HSE06 on r2SCAN geometries run on amorphous InGaZnO4, O atom (bonded to 2 In, 1 Ga and 1 Zn; 3.02 Å from the defect) at an O vacancy holding one H (charge -1; as H on metal; the missing O was bonded to 1 Ga and 3 Zn; nearest metals Zn at 1.8 Å, Zn at 1.9 Å, Zn at 2.0 Å, Ga at 3.0 Å and In at 3.3 Å) (remark: such values missed their lab check; a learned potential made the glass; it may ionize in a larger cell; metals trap two of the electrons, and in HSE06 such forms are almost never as stable as charge +1) finished: ¹⁷O QCC (C_Q) = -1.73 MHz